crystal & space group & method & result \\
\hline
HfY$_{2}$O$_{5}$ & C2/c & r²SCAN & mean Bader basin volume (Y) 13.0 Å³; mean Bader basin volume (Hf) 10.0 Å³; mean Bader basin volume (O) 15.4 Å³ \\
MgV4O10·4H2O & P-1 & r²SCAN+U & mean Bader basin volume (Mg) 4.6 Å³; mean Bader basin volume (V) 7.8 Å³; mean Bader basin volume (O) 17.1 Å³; mean Bader basin volume (H) 2.1 Å³ \\
Mg$_{5}$Ba & P6/mmm & r²SCAN & mean Bader basin volume (Ba) 33.1 Å³; mean Bader basin volume (Mg) 28.4 Å³ \\
NpHgSr$_{2}$O$_{6}$ & C2/m & r²SCAN & mean Bader basin volume (Sr) 17.5 Å³; mean Bader basin volume (Hg) 18.4 Å³; mean Bader basin volume (Np) 13.8 Å³; mean Bader basin volume (O) 14.6 Å³ \\
MnTi & Pm$\bar{3}$m & r²SCAN & mean Bader basin volume (Ti) 10.6 Å³; mean Bader basin volume (Mn) 17.2 Å³ \\
Cs$_{2}$SiH$_{5}$F & I4mm & r²SCAN & mean Bader basin volume (Cs) 36.5 Å³; mean Bader basin volume (Si) 4.1 Å³; mean Bader basin volume (H) 12.0 Å³; mean Bader basin volume (F) 15.6 Å³ \\
Ga$_{2}$CuCo & P4/mmm & r²SCAN & mean Bader basin volume (Co) 12.2 Å³; mean Bader basin volume (Cu) 12.5 Å³; mean Bader basin volume (Ga) 12.6 Å³ \\
Hf$_{5}$Y & P$\bar{6}$2m & r²SCAN & mean Bader basin volume (Y) 17.1 Å³; mean Bader basin volume (Hf) 24.9 Å³ \\
Zn$_{3}$Pt$_{2}$Sc$_{3}$ & P$\bar{6}$2m & r²SCAN & mean Bader basin volume (Sc) 11.0 Å³; mean Bader basin volume (Pt) 26.1 Å³; mean Bader basin volume (Zn) 20.0 Å³ \\
AgFe$_{2}$La$_{5}$ & I4/mcm & r²SCAN & mean Bader basin volume (La) 28.7 Å³; mean Bader basin volume (Fe) 25.8 Å³; mean Bader basin volume (Ag) 35.1 Å³ \\
manganese(II) titanate & Cmcm & r²SCAN+U & mean Bader basin volume (Mn) 12.2 Å³; mean Bader basin volume (Ti) 7.8 Å³; mean Bader basin volume (O) 17.6 Å³ \\
C$_{6}$H$_{5}$O$_{3}$N & P2$_{1}$/m & r²SCAN+rVV10 & mean Bader basin volume (C) 9.2 Å³; mean Bader basin volume (H) 5.1 Å³; mean Bader basin volume (O) 16.5 Å³; mean Bader basin volume (N) 9.1 Å³ \\